DFT results

Within r2SCAN meta-GGA, Pr3NS3 (Pnma, No. 62) is found to have an electron mass (along b) of 0.34 m_e, an electron mass (along c) of 0.79 m_e and an electron mass (along a) of 0.88 m_e.

La2SrBr8 (C2/m, No. 12) was studied in r2SCAN+rVV10, where its electron mass (at 4° from the normal to the ab plane) equals 28 m_e.